First-principles data

compound & symmetry & case & method & result \\
\hline
Al4PAs2Sb & No. 8 & - & DFT-PBEsol & mean distance from the Al site to its 4 nearest neighbours 2.489 Å \\
MoWTaSi6 & No. 8 & strained +1.5% in shear between [100] and [010] & SevenNet-0 (machine-learned potential) & energy relative to the unstrained cell 0.512 meV/atom; shear stress 0.815 GPa \\
B2 AlNi & - & - & DFT-PBE & density of states within about 0.2 eV of the Fermi level 0.420 states/eV per atom; mean Fermi velocity 6.998 10⁵ m/s \\
CaCdBr4 & P2/m & +1.5% uniaxial strain along [001] & PBE+D3(BJ) & calculated smallest direct gap 2.991 eV \\